## monoclinic SrRuBi2 (space group C2/m), neutral Bi vacancy (8-fold site), 32-atom cell, from the pure elements
DFT (r2SCAN) results
remark: doubtful: it includes the strain energy of another functional's geometry
E_form: 0.84 eV

## MgZnF4 (space group Cmmm), neutral Mg vacancy, under -2% of biaxial strain in the (001) plane ({001} on the underlying tetragonal axes), 24-atom cell, from the pure elements
SevenNet-l3i5 (machine-learned potential) results
E_form: 11.99 eV

## triclinic In5AlAs6 (space group P1), neutral In on the As site (site 5 of 6), 24-atom cell, from the pure elements
DFT (r2SCAN) results
remark: doubtful
E_form: 2.34 eV

## beta-MoSi2 (space group P6222), neutral Mo on the Si site, 27-atom cell, Mo-rich
MACE-MPA-0 (machine-learned potential) results
E_form: 1.31 eV

## Sn3Si5 (space group R3m), neutral Si vacancy (site 3 of 5), 32-atom cell, Si-rich
DFT-PBE results
E_form: 1.74 eV

## hexagonal WP (space group P-6m2), neutral W interstitial, 36-atom cell, W-rich
DFT-PBE results
remark: doubtful: it includes the strain energy of another functional's geometry
E_form: 9.68 eV

## monoclinic AlB2N3 (space group Cm), neutral N vacancy (next to 2 B), 30-atom cell, from the pure elements
MACE-MPA-0 (machine-learned potential) results
E_form: 4.91 eV

## Sn2S3Te (space group Ima2), neutral S vacancy (site 1 of 2), 24-atom cell, from the pure elements
PBE+D3 results
remark: doubtful: it includes the strain energy of another functional's geometry
E_form: 1.28 eV

## trigonal MgZn5O6 (space group P31m), neutral O vacancy (site 2 of 3), 36-atom cell, from the pure elements
DFT-PBE results
E_form: 3.74 eV

## monoclinic ScInSi2O7 (space group C2), neutral Si interstitial, 33-atom cell, from the pure elements
DFT (r2SCAN) results
E_form: 3.78 eV

## trigonal Ge5Sn (space group P3m1), neutral Ge vacancy (site 4 of 5), 24-atom cell, Sn-rich
PW91 results
remark: doubtful: it includes the strain energy of another functional's geometry
E_form: 1.85 eV

## trigonal AlCu2GaO4 (space group P-3m1), neutral Ga vacancy, 32-atom cell, from the pure elements
DFT-PBEsol results
E_form: 6.77 eV

## rock salt HfC (space group Fm-3m), neutral C vacancy, 32-atom cell, Hf-rich
DFT (LDA) results
E_form: -0.63 eV

## BaS3 (space group P-421m), neutral Ba vacancy, 32-atom cell, S-rich
DFT-PBEsol results
E_form: 1.59 eV

## monoclinic InGa2N2Sb (space group Cm), neutral Sb on the In site, 30-atom cell, from the pure elements
PET-OMat-S (machine-learned potential) results
E_form: 0.35 eV

## IrPdGe (space group P4/nmm), neutral Ir vacancy, 24-atom cell, from the pure elements
DFT (LDA) results
remark: doubtful: it includes the strain energy of another functional's geometry
E_form: 0.87 eV